First-principles data

When nitrogen on the oxygen site near the interface of a-Al₂O₃ on a-In₃GaZn₂O₈ (0.2 Å into the amorphous Al2O3 from interface 1, at a site bonded to 3 Al) is calculated with TASK (remark: one site in one model; the same calculation in HSE06 missed its lab check), the (+1/-1) charge transition level above the VBM of amorphous In₃GaZn₂O₈ is 0.53 eV.
When an O vacancy with added S near the interface of amorphous HfO2 on amorphous In3GaZn2O8 (0.1 Å into the amorphous HfO2 from interface 1) is calculated with HSE (remark: one site in one model; the glass itself may hold the carrier; the defect moves or rebonds away from this site; includes a wider rearrangement of the stack; its depth differs with its charge; this method missed its lab check), the (+6/+4) charge transition level above the VBM of amorphous In₃GaZn₂O₈ is 1.28 eV and the (+4/0) charge transition level above the VBM of amorphous In₃GaZn₂O₈ is 1.67 eV.